MgZrTiO5 (Cmc21) by mBEEF → mixing enthalpy with respect to Cmcm MgTi2O5 and Cmcm MgZr2O5 13.60 meV per atom